orthorhombic OsOCl2 [Immm, no. 71], nanosheet, 2 monolayers by r²SCAN+D3(BJ) => mean nearest-neighbor separation 2.117 Å, vertical distance between the top and bottom atoms 8.780 Å, mean interlayer distance 5.603 Å
monoclinic Hf2ZrV2Se10 [C2/m, no. 12], nanosheet, 1-layer-thick film by r²SCAN+D3(BJ) => mean nearest-neighbor separation 2.584 Å, vertical distance between the top and bottom atoms 3.208 Å, a-axis lattice constant 3.636 Å, unit-cell edge length b 31.40 Å
hexagonal Co [P6/mmm, no. 191], (0001) slab, film 5.6 angstroms in thickness by DFT-PBEsol => mean nearest-neighbor separation 2.252 Å, height difference between the highest and lowest nuclei in the film 4.503 Å, separation of the closest pair of atoms 2.251 Å
LaVO3 [Pnma], (100) surface, 5.5 Å film by DFT-PBEsol (remark: not the ground state) => mean nearest-neighbor separation 1.993 Å, height difference between the highest and lowest nuclei in the film 4.726 Å, separation of the closest pair of atoms 1.868 Å
monoclinic MoTlOI4 [C2, no. 5], nanosheet, 3 monolayers by r²SCAN+rVV10 (remark: not the ground state) => mean nearest-neighbor separation 2.556 Å, vertical distance between the top and bottom atoms 17.59 Å, mean interlayer distance 6.840 Å
tetragonal LaZnSi [I4_1md, no. 109], (110) slab, film 7.5 angstroms in thickness by DFT-r2SCAN => mean nearest-neighbor separation 2.645 Å, height difference between the highest and lowest nuclei in the film 5.968 Å, separation of the closest pair of atoms 2.397 Å
cubic Ni2As [Fm-3m, no. 225], (111) slab, film 12.5 angstroms in thickness by DFT-r2SCAN => mean nearest-neighbor separation 2.288 Å, height difference between the highest and lowest nuclei in the film 9.894 Å, separation of the closest pair of atoms 2.234 Å
Rh2Zn4GeSi [P-6m2], (11-20) surface, 6.1 Å film by DFT-r2SCAN => mean nearest-neighbor separation 2.425 Å, height difference between the highest and lowest nuclei in the film 4.291 Å, separation of the closest pair of atoms 2.223 Å
orthorhombic TaW2Mo [Imm2, no. 44], (010) slab, film 6.7 angstroms in thickness by DFT-r2SCAN => mean nearest-neighbor separation 2.716 Å, height difference between the highest and lowest nuclei in the film 4.519 Å, separation of the closest pair of atoms 2.689 Å
Ta4Au, (001)-oriented film, film thickness ~11 Å, {110}-oriented with respect to the parent cubic axes, V in place of the outermost Ta by DFT-PBEsol => mean nearest-neighbor separation 2.624 Å, vertical distance between the top and bottom atoms 8.375 Å, shortest interatomic distance between a substituted site and the remainder of the film 2.574 Å
MnFeGe [Pnma], (001) surface, 11.2 Å film by DFT-PBEsol => mean nearest-neighbor separation 2.406 Å, height difference between the highest and lowest nuclei in the film 9.814 Å, separation of the closest pair of atoms 2.345 Å
orthorhombic Cd3Zn2Se2Te3 [Imm2, no. 44], (100) slab, film 6.5 angstroms in thickness by DFT-HSE06 => mean nearest-neighbor separation 2.616 Å, height difference between the highest and lowest nuclei in the film 5.011 Å, separation of the closest pair of atoms 2.430 Å
tetragonal Co8Si [I4/mmm, no. 139], (110) slab, film 5.2 angstroms in thickness by DFT-r2SCAN => mean nearest-neighbor separation 2.433 Å, height difference between the highest and lowest nuclei in the film 3.430 Å, separation of the closest pair of atoms 2.423 Å
tetragonal YbCuSb2 [P4/nmm, no. 129], (101) slab, film 11.7 angstroms in thickness by DFT-r2SCAN => mean nearest-neighbor separation 2.774 Å, height difference between the highest and lowest nuclei in the film 11.20 Å, separation of the closest pair of atoms 2.492 Å
monoclinic HfZrS2Te2 [Cm, no. 8], nanosheet, 1-layer-thick film by r²SCAN+D3(BJ) => mean nearest-neighbor separation 2.653 Å, vertical distance between the top and bottom atoms 3.654 Å, a-axis lattice constant 3.836 Å, unit-cell edge length b 6.596 Å
tetragonal Zr2TiSi2 [P4/mbm, no. 127], (100) slab, film 3.4 angstroms in thickness by DFT-r2SCAN => mean nearest-neighbor separation 2.620 Å, height difference between the highest and lowest nuclei in the film 1.999 Å, separation of the closest pair of atoms 2.423 Å
FrCdI3 [C2/m], (001) surface, 12.2 Å film by DFT-HSE06 => mean nearest-neighbor separation 3.023 Å, height difference between the highest and lowest nuclei in the film 9.355 Å, separation of the closest pair of atoms 2.742 Å
tetragonal HfCo2Al5 [I4/mmm, no. 139], (100) slab, film 9.8 angstroms in thickness by DFT-r2SCAN => mean nearest-neighbor separation 2.469 Å, height difference between the highest and lowest nuclei in the film 8.004 Å, separation of the closest pair of atoms 2.313 Å
orthorhombic Co2C [Pnnm, no. 58], (001) slab, film 4.3 angstroms in thickness by DFT-PBEsol => mean nearest-neighbor separation 1.837 Å, height difference between the highest and lowest nuclei in the film 2.873 Å, separation of the closest pair of atoms 1.811 Å
trigonal PtAgBi2 [P-3m1, no. 164], (10-10) slab, film 7.7 angstroms in thickness by DFT-r2SCAN => mean nearest-neighbor separation 2.789 Å, height difference between the highest and lowest nuclei in the film 6.154 Å, separation of the closest pair of atoms 2.754 Å
rhombohedral Li2YO6I [R-3, no. 148], (11-20) slab, film 5.1 angstroms in thickness by DFT-HSE06 => mean nearest-neighbor separation 1.832 Å, height difference between the highest and lowest nuclei in the film 4.479 Å, separation of the closest pair of atoms 1.782 Å
layered perovskite Sr2RuO4, (100) slab, film 3.8 angstroms in thickness by DFT-r2SCAN => mean nearest-neighbor separation 2.106 Å, height difference between the highest and lowest nuclei in the film 2.560 Å, separation of the closest pair of atoms 1.930 Å
cubic VMn2Co [Fm-3m, no. 225], (110) slab, film 6.0 angstroms in thickness by DFT-r2SCAN (remark: doubtful) => mean nearest-neighbor separation 2.505 Å, height difference between the highest and lowest nuclei in the film 4.404 Å, separation of the closest pair of atoms 2.476 Å
rhombohedral Ba2SrCa [R3m, no. 160], (11-20) slab, film 8.3 angstroms in thickness by DFT-r2SCAN => mean nearest-neighbor separation 4.155 Å, height difference between the highest and lowest nuclei in the film 7.117 Å, separation of the closest pair of atoms 3.948 Å
ScAuIn, (11-20)-oriented film, ca. 9 Å thick, outermost indium exchanged for gallium by DFT-PBEsol => mean nearest-neighbor separation 2.702 Å, vertical distance between the top and bottom atoms 7.242 Å, shortest interatomic distance between a substituted site and the remainder of the film 2.582 Å
rhombohedral CaI2 [R-3m, no. 166], nanosheet, 1-layer-thick film by HSE06+D3 => mean nearest-neighbor separation 3.148 Å, vertical distance between the top and bottom atoms 3.527 Å, a-axis lattice constant 4.517 Å
orthorhombic Ag2ClBr [Fmm2, no. 42], (010) slab, film 11.8 angstroms in thickness by DFT-HSE06 => mean nearest-neighbor separation 2.598 Å, height difference between the highest and lowest nuclei in the film 10.64 Å, separation of the closest pair of atoms 2.553 Å
monoclinic K2Li2HfSe4 [C2/m, no. 12], (010) slab, film 6.0 angstroms in thickness by DFT-HSE06 => mean nearest-neighbor separation 2.655 Å, height difference between the highest and lowest nuclei in the film 6.680 Å, separation of the closest pair of atoms 2.417 Å
KMgSbCl6 [P312], (11-20) surface, 6.7 Å film by DFT-HSE06 => mean nearest-neighbor separation 2.447 Å, height difference between the highest and lowest nuclei in the film 5.389 Å, separation of the closest pair of atoms 2.275 Å
rhombohedral RbScS2 [R-3m, no. 166], (11-20) slab, film 7.6 angstroms in thickness by DFT-HSE06 => mean nearest-neighbor separation 2.685 Å, height difference between the highest and lowest nuclei in the film 6.785 Å, separation of the closest pair of atoms 2.425 Å
ThPd2Ge2, (100)-oriented film, ca. 8 Å thick, outermost germanium exchanged for silicon by DFT-PBEsol => mean nearest-neighbor separation 2.571 Å, vertical distance between the top and bottom atoms 6.562 Å, shortest interatomic distance between a substituted site and the remainder of the film 2.433 Å
tetragonal Ti3VFe4 [P4/mmm, no. 123], (110) slab, film 8.2 angstroms in thickness by DFT-PBEsol => mean nearest-neighbor separation 2.394 Å, height difference between the highest and lowest nuclei in the film 6.330 Å, separation of the closest pair of atoms 2.260 Å